Simulation summary

DFT-HSE06 run on hexagonal BiK₂Rb (P-6m2) finished: calculated largest gap near E_F = 0.384 eV, calculated HOMO-LUMO gap = 0.384 eV
DFT-r2SCAN run on orthorhombic PbAl₇Ir₄Ta₄ (Fmm2), near pair (remark: doubtful) finished: E(pair) − E(isolated defects) = -0.236 eV
rVV10 run on UFeSi (Pnma) finished: density of electronic states g(E) within roughly 0.4 eV on either side of the Fermi level = 1.536 states/eV per atom
DFT-HSE06 run on monoclinic In₃GaN₃As (Pm) finished: density of electronic states g(E) within roughly 0.4 eV on either side of the Fermi level = 0.055 states/eV per atom